Simulation summary

Within r2SCAN, rock salt Al0.75Sc0.25N with Zn on 4.17% of the cation sites and Si on 4.17% of the cation sites (stress-free, one quasi-random Al32Sc12Si2Zn2N48 cell) (remark: the same calculation in r2SCAN+rVV10 missed its lab check) is found to have an energy relative to the wurtzite phase of 247.4 meV per formula unit.